Relaxed structures from a DFT study of interstitial H in amorphous In2O3 (in cells of 150 atoms)

They can include metastable forms and reference structures, such as a clean host or a free molecule. Learned potentials proposed many of the starting structures, and made any amorphous part.

A periodic cell (HIn60O90, charge -1), relaxed in HSE06:
151
Lattice="12.608 0 0 0 12.608 0 0 0 12.608" pbc="T T T"
In 7.602 9.227 0.147
O 11.553 7.416 0.417
O 4.192 11.201 0.42
O 9.541 0.187 0.463
O 2.289 3.111 0.524
In 11.971 5.379 0.625
In 11.086 1.595 0.791
O 8.339 7.24 0.761
O 6.801 0.712 0.867
O 4.189 5.323 1.027
In 6.15 6.395 0.979
O 2.881 8.139 1.04
In 10.69 11.076 1.247
In 4.369 3.108 1.525
O 12.019 3.336 1.519
In 8.213 4.429 1.534
O 9.169 9.681 1.523
O 12.141 12.575 1.513
In 4.588 9.386 1.57
O 6.577 10.242 1.698
In 1.016 8.994 1.826
O 1.78 10.943 1.76
O 9.387 2.637 1.876
In 10.115 7.773 1.945
O 1.316 5.582 1.961
In 5.384 12.196 1.967
In 8.386 0.843 2.239
In 1.34 3.442 2.395
O 11.077 5.844 2.539
In 3.231 6.524 2.529
O 4.303 1.284 2.56
O 6.237 3.5 2.629
O 5.257 7.573 2.589
O 11.692 9.245 2.575
H 6.294 2.597 2.971
O 9.64 11.913 3.108
In 0.943 12.197 3.085
In 10.716 3.768 3.219
In 8.061 10.419 3.186
O 4.39 10.743 3.166
O 3.199 3.705 3.356
O 1.314 1.586 3.477
O 1.597 7.835 3.518
O 7.019 12.468 3.496
O 8.833 4.807 3.639
In 0.234 6.176 3.724
O 9.428 8.123 3.917
O 0.013 4.08 4.127
In 3.395 1.559 4.419
O 10.837 1.968 4.428
O 12.263 11.191 4.432
In 6.835 4.363 4.585
O 3.91 6.421 4.591
In 5.681 7.974 4.635
O 7.763 2.501 4.655
In 11.348 9.114 4.712
O 6.915 9.757 4.707
O 2.282 12.09 4.87
In 9.408 6.372 5.043
In 10.558 12.304 5.02
O 7.039 6.384 5.105
In 4.11 11.059 5.144
O 11.52 6.957 5.189
In 0.303 2.26 5.252
In 6.855 0.788 5.357
O 5.165 3.475 5.441
In 3.298 4.559 5.364
O 4.839 0.414 5.514
O 4.009 8.971 5.512
O 1.49 5.866 5.6
In 2.266 7.845 5.566
O 9.909 10.337 5.64
In 9.432 2.604 5.816
O 2.357 2.647 5.923
O 8.889 0.431 6.061
O 10.221 4.61 6.125
O 0.613 9.184 6.147
In 0.827 11.413 6.217
O 12.225 0.565 6.32
In 7.986 9.947 6.474
In 12.348 5.402 6.684
O 6.377 8.465 6.839
O 12.594 3.34 7.02
O 7.324 4.507 7.128
In 6.904 6.546 7.302
O 4.195 10.997 7.282
O 6.632 1.417 7.429
O 9.019 6.689 7.372
In 5.644 3.321 7.501
O 3.757 4.446 7.529
O 2.718 7.95 7.807
In 4.578 9.042 7.755
O 7.138 11.419 7.796
O 9.47 2.471 7.902
In 5.159 0.024 8.024
O 12.005 6.992 8.003
In 2.14 3.096 8.12
In 9.288 4.638 8.108
In 8.627 0.433 8.187
O 1.301 10.986 8.152
In 11.587 2.026 8.294
In 0.759 8.892 8.339
O 8.867 9.415 8.254
O 1.356 5.13 8.524
O 10.751 0.198 8.636
O 3.372 1.188 8.57
O 5.28 6.738 8.649
In 10.237 7.989 8.566
In 3.211 6.08 8.747
O 0.812 1.844 9.244
O 11.107 4.165 9.299
O 11.56 9.54 9.314
In 1.774 12.525 9.43
O 5.558 3.132 9.509
O 5.49 9.441 9.644
In 7.59 10.213 9.633
In 12.472 5.819 9.837
O 8.482 4.808 10.036
O 8.752 12.035 10.042
O 5.404 0.108 10.161
O 0.884 7.747 10.209
In 11.037 11.484 10.162
O 2.744 3.479 10.381
O 10.605 7.003 10.402
In 4.217 1.869 10.583
In 5.758 7.48 10.564
O 7.845 8.251 10.739
O 3.501 6.609 10.832
O 2.926 10.252 10.791
O 0.34 11.962 10.878
In 9.985 3.45 10.955
In 6.736 3.765 11.028
In 4.887 10.94 11.11
O 8.256 2.309 11.24
In 1.114 2.446 11.346
O 2.518 0.715 11.363
In 8.821 6.441 11.429
In 11.769 8.656 11.357
O 11.627 2.219 11.51
In 2.436 8.343 11.515
O 0.662 4.967 11.626
O 6.567 5.793 11.564
O 6.988 10.857 11.568
In 7.838 0.271 11.733
O 10.614 10.329 11.861
In 2.879 4.87 11.979
O 5.094 2.987 12.179
In 1.838 11.42 12.322
O 0.831 9.432 12.397
O 9.918 4.853 12.525
O 5.591 8.248 12.534
